Task: estimate the one-shot HSE06 on r²SCAN+rVV10 orbitals and geometries result for a free-standing (110) film of 6 cation layers cut from tetragonal (P42/nmc) HfO2 (indexed on a 3.6 × 3.6 × 5.2 Å cell, with 1 H2O taken up on each face per 26 Å² cell) (remark: this method missed its lab check; it may have no barrier to the lower form; sensitive to the arrangement of H; only metastable; the k-mesh can miss a band edge).
Answer: E_vac − E_VBM(bulk) on the side with the higher vacuum level 8.04 eV and ionisation energy from the bulk band edge (face with the lower vacuum level) 8.02 eV

Task: estimate the HSE06 on r²SCAN+rVV10 geometries result for a polar o-phase (Pca21) Hf0.5Zr0.5O2 (100) film with 6 layers of metal ions and vacuum on both sides (polar axis c, Hf and Zr in alternate planes, at -3% biaxial strain, bare) (remark: this method missed its lab check; the k-mesh can miss a band edge).
Answer: bulk-referenced ionization potential of the positively polarized surface 8.73 eV and ionization energy (IE) from the bulk VBM at the face with negative polarization charge 8.91 eV

Task: estimate the HSE06 on r²SCAN+rVV10 geometries result for a free-standing (001) slab of tetragonal (P42/nmc) ZrO2 with 6 cation layers (indexed on a 3.6 × 3.6 × 5.2 Å cell, with 2 × (O added as a peroxide) on each face per 26 Å² cell) (remark: this method missed its lab check; the k-mesh can miss a band edge).
Answer: IE from the bulk valence band edge (two-face mean) 9.13 eV